Computed values

Compound, Case, Method, Heat of solution of Sb [eV], Heat of solution of Sb at saturation [eV], Change of volume by one atom of Sb [Å³]
CuAl2-type iron digermanide, antimony dissolved at low concentration, r²SCAN, 0.61, 0.61, 8.8